Simulation summary

We ran r2SCAN+U on Cd2MnPuO6 in R-3, no. 148 and found that its mean Bader basin volume (Cd) is 15.0 Å³, its mean Bader basin volume (Mn) is 6.8 Å³, its mean Bader basin volume (Pu) is 15.5 Å³ and its mean Bader basin volume (O) is 12.3 Å³. We ran HSE06 hybrid DFT on Ba2AgAuP2 in P-6m2, no. 187 and found that its computed band gap is 0.12 eV. When Y2Ag4Al3 in Fmmm, no. 69 is calculated with r2SCAN meta-GGA, the absorption of a small sphere in water (400 to 700 nm) is 16 μm²/μm³ and the absorption of a small sphere in water (700 to 1350 nm) is 5.5 μm²/μm³. We ran r2SCAN meta-GGA on La4RhPt in P21/m, no. 11 and found that its resistivity times mean free path along worst axis is 20.7 ×10⁻¹⁶ Ω m². When SrYMnSe4 in P21/m, no. 11 is calculated with r2SCAN+rVV10, the bulk modulus is 47 GPa. We ran r2SCAN meta-GGA on MgNb4Ir5 in P4/mmm, no. 123 and found that its reflectance (450 nm) is 59 %, its reflectance (550 nm) is 58 %, its reflectance (633 nm) is 53 % and its reflectance (650 nm) is 52 %. We ran r2SCAN meta-GGA on Pt7ZnBi2P2 in I4/mmm, no. 139 and found that its mean Bader basin volume (Pt) is 19.6 Å³, its mean Bader basin volume (Zn) is 10.2 Å³, its mean Bader basin volume (Bi) is 23.6 Å³ and its mean Bader basin volume (P) is 14.8 Å³. We ran r2SCAN+rVV10 on CsSmMgCl6 in P312 and found that its nearest neighbours (Mg–Cl) is 2.51 Å, its nearest neighbours (Sm–Cl) is 2.70 Å and its nearest neighbours (Cs–Cl) is 3.43 Å. We ran r2SCAN+rVV10 on PtSnTe4 in P2/m, no. 10 and found that its electrons per atom (filled shells, Pt 5d) is 8.8, its band centre from the Fermi level (filled shells, Pt 5d) is -4.21 eV, its electrons per atom (filled shells, Sn 5s) is 1.5, its band centre from the Fermi level (filled shells, Sn 5s) is -7.79 eV, its electrons per atom (filled shells, Sn 5p) is 2.3 and its electrons per atom (filled shells, Te 5s) is 1.9. When LaMg2Sn2 in P4/mmm, no. 123 is calculated with r2SCAN meta-GGA, the field gradient Vzz (La) is 4.05 ×10²¹ V/m², the field gradient's asymmetry (La) is 0.00, the quadrupole coupling size (La) is 20.2 MHz, the highest NQR line (La) is 4.32 MHz, the field gradient Vzz (Mg) is 0.60 ×10²¹ V/m² and the field gradient's asymmetry (Mg) is 0.32. When AgZn3Al in Cm, no. 8 is calculated with r2SCAN meta-GGA, the field gradient Vzz (Ag) is -1.72 ×10²¹ V/m², the field gradient's asymmetry (Ag) is 0.97, the field gradient Vzz (Al) is -1.25 ×10²¹ V/m², the field gradient's asymmetry (Al) is 0.55, the quadrupole coupling size (Al) is 4.42 MHz and the highest NQR line (Al) is 1.26 MHz. We ran r2SCAN+rVV10 on Rb2PbUSe4 in P2/m and found that its hole mass (along b) is 0.72 m_e.